Within ωB97X-D3(BJ), gaseous WOCl4(thf) (name: tetrachlorooxo(tetrahydrofuran)tungsten) is found to have a largest Cl-W-O angle of 98 degrees and a O-W-O angle of 180 degrees.